DFT results

compound  system  method  remark  result
regular O atom near the interface of SiO2 on Si0.5Ge0.5(001) strained to Si  0.1 Å into the Si0.5Ge0.5 from interface 2, total charge +1, reaction: H in a bond of the channel → H on the interface's O  DFT-r2SCAN  one path at one site in one model; more than one step, with one saddle converged; not checked against measurements  forward barrier 1.61 eV; reverse barrier 1.51 eV
Si dangling-bond site (neighbours: two C, one O) near the SiO$_2$-on-3C-SiC(001) interface  0.8 Å into the 3C-SiC from interface 1, total charge 0, reaction: Si• + H2O → Si-OH + H  DFT-HSE06  one path at one site in one model; the bonds that change differ from those named; a higher saddle may be missing; not checked against measurements  forward barrier 2.45 eV